PBE0-D3(BJ)//ωB97X-D3(BJ) predicts that the gas-phase ion-pair formation e⁻ + PH(NHMe)2 → P(NHMe)2⁺ + H⁻ + e⁻ (remark: not checked against measurements) has an E_th (thermochemical, 0 K) of 8.19 eV.
r2SCAN+rVV10 gives a slab model of the orthorhombic Pca21 Hf₀.₅Zr₀.₅O₂ (011) surface (free-standing, 8 cation layers) (polar axis: c, ordering: alternate Hf/Zr planes, surface substitution: O → 2 F, count on each face: 2 per 37 Å² cell) (remark: not checked against measurements) an average Bader charge per cation in cation layer 7 from the P+ surface of 2.69 e and an average Bader charge per cation in cation layer 8 from the P+ surface of 2.71 e.